Ba3MnSb2O9 (C2/c, monoclinic) | r2SCAN+U | net magnetization μ₀M with unconstrained spin directions 0.00 T | energy gain of the most stable spin configuration, collinear or otherwise, over ferromagnetic alignment 14 meV per magnetic atom